orthorhombic Hf6N2Po in P2_12_12 | r²SCAN | formation energy from the elements: -1.03 eV/atom
rhombohedral Hf2(OH)2C in R-3m | r2SCAN+D4 | formation energy from the elements: -1.55 eV/atom
tetragonal platinum(II) sulfide in P4_2/mmc | r2SCAN+rVV10 | formation energy from the elements: -0.52 eV/atom [lab value: formation enthalpy = -81.6 kJ/mol (cooperite)]
orthorhombic Pt5Si3 in Pbam | r²SCAN | formation energy from the elements: -0.55 eV/atom
monoclinic Sn4B2O11 in P2 | r²SCAN | formation energy from the elements: -2.00 eV/atom
monoclinic TiTa5C4 in C2/m | r²SCAN | formation energy from the elements: -0.70 eV/atom
triclinic MgAg7BeIn23As16Se16 in P1 | HSEsol | formation energy from the elements: -0.45 eV/atom
rhombohedral Sr2PdSe in R-3m | r²SCAN | formation energy from the elements: -1.36 eV/atom
hexagonal Hf5Ge3Si in P6_3/mcm | r²SCAN | formation energy from the elements: -0.75 eV/atom
triclinic B37N35 in P1 | r²SCAN | formation energy from the elements: -1.28 eV/atom
cubic CuV2O4 in Fd-3m | r²SCAN | formation energy from the elements: -2.16 eV/atom
rhombohedral Ca2ThBrF5 in R-3m | r2SCAN+rVV10 | formation energy from the elements: -3.70 eV/atom
rhombohedral Sr9Ir5O24 in R-3c | r²SCAN | formation energy from the elements: -1.98 eV/atom
Hg3ScHf5N5 in P3m1 | r²SCAN | formation energy from the elements: -1.43 eV/atom
tetragonal Co4Mn3CrS8 in P-4 | r2SCANh | formation energy from the elements: -0.92 eV/atom
monoclinic PdPt17S36 in P2/m | r2SCAN+rVV10 | formation energy from the elements: -0.43 eV/atom
MgAl2Ge2N4 in P-3m1 | r²SCAN | formation energy from the elements: -0.75 eV/atom
tetragonal Ba3O2(O2) in I4/mmm | r²SCAN | formation energy from the elements: -2.44 eV/atom
orthorhombic Y8Zr4Co5Al in Immm | r²SCAN | formation energy from the elements: -0.14 eV/atom
ScHfFe4 in P63mc | r²SCAN | formation energy from the elements: -0.20 eV/atom
tetragonal AcNb2Te in P4/mmm, without spin polarization | r2SCAN+rVV10 | formation energy from the elements: -0.58 eV/atom
GaZr4N3 in P63/mmc | r²SCAN | formation energy from the elements: -1.61 eV/atom
monoclinic Cu3O4 in C2/m | r2SCAN+U+rVV10 | formation energy from the elements: -0.57 eV/atom
orthorhombic BaSc4Ru2Ge in Cmcm | r2SCAN+rVV10 | formation energy from the elements: -0.63 eV/atom